Calculated properties

In5AlAs6 (space group No. 5), neutral point defect V(In) (site 1 of 5), vs. pure elements, 36 atoms/cell
functional: DFT-r2SCAN
formation energy: 3.9 eV

In7PAs4Sb2 (space group No. 160), neutral point defect V(In) (site 1 of 7), vs. pure elements, 42 atoms/cell
functional: BEEF-vdW
remark: doubtful: it includes the strain energy of another functional's geometry
formation energy: 2.8 eV

CsNaPtAs2 (space group No. 15), neutral point defect V(Cs), vs. pure elements, 30 atoms/cell
functional: r2SCAN+D3(BJ)-ATM
remark: doubtful: it includes the strain energy of another functional's geometry
formation energy: 2.0 eV

La2Rh3ZnP4 (space group No. 115), neutral point defect V(P) (site 2 of 3), vs. pure elements, 30 atoms/cell
functional: DFT-r2SCAN
formation energy: 1.7 eV

TaFe2Ni9 (space group P4/mmm), neutral Ni vacancy (site 1 of 4), 48-atom cell, from the pure elements
functional: N12
remark: doubtful: it includes the strain energy of another functional's geometry
formation energy: 1.9 eV

AgInBi (space group No. 216), neutral point defect V(Bi), vs. pure elements, 24 atoms/cell
functional: DFT-HSE06
remark: doubtful: it includes the strain energy of another functional's geometry
formation energy: 0.5 eV

Ce5Fe2B6 (space group No. 166), neutral point defect N(i), vs. pure elements, 52 atoms/cell
functional: DFT-r2SCAN
formation energy: -2.0 eV

Al2SnO5 (space group No. 63), neutral point defect V(Sn), vs. pure elements, 48 atoms/cell
functional: SevenNet-0 (machine-learned potential)
formation energy: 9.1 eV

HfIrGe (space group No. 62), neutral point defect Ir(i), vs. pure elements, 24 atoms/cell
functional: PET-OMAD-S (machine-learned potential)
formation energy: 4.4 eV

SnGe5 (space group No. 8), neutral point defect Sn(Ge) (site 10 of 10), 36-atom simulation cell, Ge-rich chemical potentials
functional: DFT-PBEsol
formation energy: -0.2 eV

TiPd5Si (space group No. 123), neutral point defect Ti(Pd) (12-fold site), vs. pure elements, 28 atoms/cell
functional: DFT-PBEsol
formation energy: 1.1 eV

Ga4PAs2Sb (space group P-4m2), neutral Ga vacancy (next to 2 As and 2 Sb), 32-atom cell, from the pure elements
functional: vdW-DF-C09
remark: doubtful: it includes the strain energy of another functional's geometry
formation energy: 1.6 eV

In5AlNP5 (space group No. 8), neutral point defect V(In) (site 1 of 5), vs. pure elements, 24 atoms/cell
functional: PET-OMat-S (machine-learned potential)
formation energy: 4.1 eV

Zn5Se2Te3 (space group No. 44), neutral point defect Li(i), vs. pure elements, 30 atoms/cell
functional: r2SCAN+SOC
remark: doubtful: it includes the strain energy of another functional's geometry
formation energy: 0.7 eV

Zr3N2 (space group Immm), neutral N vacancy, 35-atom cell, Zr-rich
functional: DFT (LDA)
remark: doubtful: it includes the strain energy of another functional's geometry
formation energy: 0.3 eV

Y2Ir4Ge3Si (space group No. 115), neutral point defect V(Y), vs. pure elements, 40 atoms/cell
functional: DFT-HSE06
remark: doubtful: it includes the strain energy of another functional's geometry
formation energy: 4.9 eV